Calculated properties

Formula	Symmetry	System	Functional	Result
Mg3BiSb5	I212121	temperature: 900, carriers: electrons, doping: 19	r²SCAN	ratio of the best axis's peak power factor with electrons at 900 K by AMSET to the worst axis's at that doping 2.5; peak figure of merit with electrons at 900 K for an assumed lattice 2.09; electrons' deformation potential 2.4 eV; electronic permittivity, as AMSET was given it 14.9
InS	Fm-3m	-	G0W0 from r²SCAN	lifetime of electrons at 2 eV by G0W0 6.8 fs; inelastic mean free path of electrons at 2 eV by G0W0 5.4 nm; inelastic mean free path of electrons at 5 eV by G0W0 1.4 nm; lifetime of holes at 2 eV by G0W0 3.3 fs; inelastic mean free path of holes at 2 eV by G0W0 3.2 nm